Simulation summary

The adsorbed product of the step SiMe3(NMe2) → SiMe3* + NMe2* on p(2×1)-O/W(110) (0.5 ML, threefold hollow) (θ = 0.88 nm⁻²) was studied in r2SCAN on r2SCAN+rVV10 geometries (remark: the product may have lower forms), where its work function with the adsorbate equals 3.88 eV.
Within r2SCAN on r2SCAN+rVV10 geometries, intact adsorbed HNEtMe on pristine rhodium (111) substrate (θ = 1.01 nm⁻²) is found to have a work function with the adsorbate of 3.92 eV.
Within r2SCAN on r2SCAN+rVV10 geometries, the adsorbed product of the step MoO2Cl2 → MoO2Cl* + Cl* on pristine silver (111) substrate (θ = 0.87 nm⁻²) (remark: the product may have lower forms) is found to have a work function with the adsorbate of 5.15 eV.
The adsorbed product of the step AlMe2(OiPr) → AlMe(OiPr)* + Me* on bare TiN(100) surface (θ = 0.86 nm⁻²) was studied in r2SCAN on r2SCAN+rVV10 geometries (remark: the program warned about the relaxation's electronic state; the product may have lower forms), where its work function with the adsorbate equals 2.85 eV.
Reacted acetic acid (split into C2H3O (on Ti) and OH (on Ti)) on pristine titanium (0001) substrate (θ = 0.84 nm⁻²) was studied in r2SCAN on r2SCAN+rVV10 geometries (remark: other products may be lower), where its work function with the adsorbate equals 3.88 eV.
The adsorbed product of the step N2H4 → NHNH2* + H* (N2H4 dissociates at a bond to H) on bare Cu(111) (coverage 1.14 per nm²) was studied in r2SCAN on r2SCAN+rVV10 geometries (remark: the product may have lower forms), where its work function with the adsorbate equals 3.82 eV.
Intact adsorbed Hf(MeCp)2Me(OMe) on pristine ruthenium (0001) substrate (θ = 0.63 nm⁻²) was studied in r2SCAN on r2SCAN+rVV10 geometries (remark: partly dissociated, with a bond stretched by over 18%; at best metastable, as a reacted form is lower), where its work function with the adsorbate equals 3.68 eV.
The adsorbed product of the step SiH2Cl* → SiH2* + Cl* (earlier: SiH2Cl2 dissociates at its bond to Cl) on pristine tantalum (110) substrate (θ = 0.81 nm⁻²) was studied in r2SCAN on r2SCAN+rVV10 geometries (remark: the product may have lower forms), where its work function with the adsorbate equals 4.60 eV.
Within r2SCAN on r2SCAN+rVV10 geometries, reacted WCl5 (split into Cl4W (on Si and Ti) and Cl (on Ti)) on bare, unpassivated (001) surface of the C54 polymorph of TiSi2 (θ = 0.64 nm⁻²) (remark: the thin slab distorts; the surface is metastable, as it has a lower form; other products may be lower) is found to have a work function with the adsorbate of 4.45 eV.